DFT results

AlC$_{2}$Ta$_{3}$ [P6$_{3}$/mmc, no. 194] (-2.25% uniaxial strain along [0001]) was studied in vdW-DF-cx, where its N(E) within ~0.4 eV of E$_{F}$ equals 0.220 states/eV per atom.

Within vdW-DF2, WVO4 [Cmmm] (spins alternating (110) planes) is found to have a N(E) within ~0.4 eV of E$_{F}$ of 0.503 states/eV per atom, a maximum local spin moment of 1.738 μ_B and a relative energy vs. FM start of -15.09 meV per V atom.

ordered Ta$_{0.25}$Nb$_{0.75}$O$_{2}$ [C2/m, no. 12] (-1% uniaxial strain along [100]) was studied in PBE, where its N(E) within ~0.4 eV of E$_{F}$ equals 0.474 states/eV per atom, its elastic strain energy equals 0.619 meV/atom and its stress along the uniaxial loading direction (positive for tension) equals -1.468 GPa.

Within LDA, MoCrBi4 [C2] (+3% uniaxial strain along [001]) (remark: doubtful: the run may have ended in a false, metastable or unconverged electronic or spin state) is found to have a N(E) within ~0.4 eV of E$_{F}$ of 1.359 states/eV per atom and a maximum local spin moment of 0.000 μ_B.

Within GFN1-xTB (tight binding), Se$_{8}$W$_{3}$Zr [Pmm2, no. 25] (+1% uniaxial strain along [001]) is found to have a N(E) within ~0.4 eV of E$_{F}$ of 0.314 states/eV per atom, an elastic strain energy of 0.692 meV/atom and a stress along the uniaxial loading direction (positive for tension) of 1.159 GPa.

NbTi [I4$_{1}$/amd, no. 141] was studied in PW91, where its N(E) within ~0.4 eV of E$_{F}$ equals 1.614 states/eV per atom.

TaWMo2Si8 [Cmm2] (at 3 GPa) was studied in r2SCAN+rVV10, where its N(E) within ~0.4 eV of E$_{F}$ equals 0.220 states/eV per atom.

ordered Zr$_{0.25}$Ti$_{1.75}$N [Amm2, no. 38] (-3% uniaxial strain along [001], other dimensions held) was studied in RPBE, where its N(E) within ~0.4 eV of E$_{F}$ equals 0.530 states/eV per atom, its elastic strain energy equals 14.58 meV/atom and its stress along the uniaxial loading direction (positive for tension) equals -12.38 GPa.

Se$_{8}$Sn$_{3}$Ta [P2/m, no. 10] (+1% biaxial strain in the (010) plane, other dimensions held) was studied in r2SCAN+D3(BJ), where its N(E) within ~0.4 eV of E$_{F}$ equals 0.175 states/eV per atom, its elastic strain energy equals 1.228 meV/atom and its half-trace of the in-plane stress tensor (compression negative) equals 0.798 GPa.

Within PBE, IrO$_{4}$Ti [Pmmm, no. 47] (+1% uniaxial strain along [010]) is found to have a N(E) within ~0.4 eV of E$_{F}$ of 0.279 states/eV per atom, an elastic strain energy of 1.300 meV/atom and a stress along the uniaxial loading direction (positive for tension) of 4.042 GPa.

Se$_{4}$TaW [Pmmn, no. 59] (+1% uniaxial strain along [001]) was studied in PBEsol (remark: doubtful), where its N(E) within ~0.4 eV of E$_{F}$ equals 0.454 states/eV per atom.

Fe$_{2}$MnSi [R-3m, no. 166] (-3% biaxial strain in the (11-20) plane) was studied in PBE (remark: doubtful), where its N(E) within ~0.4 eV of E$_{F}$ equals 0.732 states/eV per atom, its maximum local spin moment equals 2.464 μ_B, its elastic strain energy equals 31.83 meV/atom and its half-trace of the in-plane stress tensor (compression negative) equals -16.44 GPa.

Within rev-vdW-DF2, ordered PtS$_{0.75}$Se$_{1.25}$ [P3m1, no. 156] (+4.5% shear strain between [0001] and [1-100]) is found to have a N(E) within ~0.4 eV of E$_{F}$ of 0.222 states/eV per atom, an elastic strain energy of 3.955 meV/atom and a shear stress τ of 1.364 GPa.

Within GFN1-xTB (tight binding), NbSe$_{8}$W$_{3}$ [Imm2, no. 44] (-1% biaxial strain in the (010) plane) is found to have a N(E) within ~0.4 eV of E$_{F}$ of 0.310 states/eV per atom, an elastic strain energy of 2.072 meV/atom and a half-trace of the in-plane stress tensor (compression negative) of -1.799 GPa.

ordered Hf$_{0.5}$Zr$_{0.5}$NbSe$_{4}$ [P2/m, no. 10] was studied in PBE, where its N(E) within ~0.4 eV of E$_{F}$ equals 0.748 states/eV per atom.

C$_{6}$NbTa$_{2}$Ti$_{2}$V [Amm2, no. 38] (-4.5% uniaxial strain along [001]) was studied in optB88-vdW, where its N(E) within ~0.4 eV of E$_{F}$ equals 0.395 states/eV per atom.

Within optB86b-vdW, Al2Pt [I4/mcm] is found to have a N(E) within ~0.4 eV of E$_{F}$ of 0.402 states/eV per atom.

Within LDA, WCo2Ni2Si7 [R3m] (+1% biaxial strain in the (0001) plane) is found to have a N(E) within ~0.4 eV of E$_{F}$ of 0.350 states/eV per atom.

Hf2ZrNbO8 [Pmm2] (-1.5% biaxial strain in the (001) plane) was studied in revTPSS (remark: doubtful), where its N(E) within ~0.4 eV of E$_{F}$ equals 0.261 states/eV per atom.

Within PBE, Mo3AlC2 [P63/mmc] is found to have a N(E) within ~0.4 eV of E$_{F}$ of 0.703 states/eV per atom.

Within PBE, murdochite-type Ni6MnO8 [Fm-3m] (-1.5% uniaxial strain along [110], other dimensions held) (remark: not the ground state) is found to have a N(E) within ~0.4 eV of E$_{F}$ of 0.503 states/eV per atom, a spin polarisation near the Fermi level of -13.10 %, a maximum local spin moment of 2.722 μ_B, an elastic strain energy of 1.825 meV/atom and a stress along the uniaxial loading direction (positive for tension) of -3.230 GPa.

Within AM05, Bi$_{2}$CaCu$_{2}$O$_{8}$Sr$_{2}$ (Bi2212) [I4/mmm, no. 139] (at 1.5 GPa) is found to have a N(E) within ~0.4 eV of E$_{F}$ of 0.168 states/eV per atom.

Zr8Al2C3N3 [P-3m1] was studied in PBE, where its N(E) within ~0.4 eV of E$_{F}$ equals 0.382 states/eV per atom.

La$_{5}$Sn$_{3}$ [P6$_{3}$/mcm, no. 193] was studied in r2SCAN, where its N(E) within ~0.4 eV of E$_{F}$ equals 0.892 states/eV per atom.

NbO$_{8}$Si$_{2}$Zr [P1, no. 1] was studied in PBE (remark: doubtful), where its N(E) within ~0.4 eV of E$_{F}$ equals 0.338 states/eV per atom.

TaNbC2 [P-6] (at 2.5 GPa) was studied in RPBE, where its N(E) within ~0.4 eV of E$_{F}$ equals 0.532 states/eV per atom.

Within rev-vdW-DF2, BNi$_{4}$Y [P6/mmm, no. 191] (+3.6% biaxial strain in the (10-10) plane) is found to have a N(E) within ~0.4 eV of E$_{F}$ of 0.613 states/eV per atom.

ZrSi5C3Ge3 [Pm] (at 4 GPa) was studied in SCAN, where its N(E) within ~0.4 eV of E$_{F}$ equals 0.266 states/eV per atom.

O$_{6}$RuSr$_{2}$Zr [Pmna, no. 53] was studied in revTPSS, where its N(E) within ~0.4 eV of E$_{F}$ equals 0.229 states/eV per atom, its spin polarisation near the Fermi level equals -70.10 % and its maximum local spin moment equals 1.404 μ_B.

Within PBEsol, C$_{2}$N$_{5}$Nb$_{6}$W [P3m1, no. 156] (+1% biaxial strain in the (0001) plane) is found to have a N(E) within ~0.4 eV of E$_{F}$ of 0.301 states/eV per atom, an elastic strain energy of 4.697 meV/atom and a half-trace of the in-plane stress tensor (compression negative) of 7.081 GPa.

Within PBE, C$_{6}$Cr$_{2}$Ta$_{3}$W [P3, no. 143] is found to have a N(E) within ~0.4 eV of E$_{F}$ of 0.420 states/eV per atom.

NbWSn2S8 [Cm] (+3% uniaxial strain along [100], other dimensions held) was studied in PBE+D3(BJ), where its N(E) within ~0.4 eV of E$_{F}$ equals 0.364 states/eV per atom, its elastic strain energy equals 1.442 meV/atom and its stress along the uniaxial loading direction (positive for tension) equals 0.933 GPa.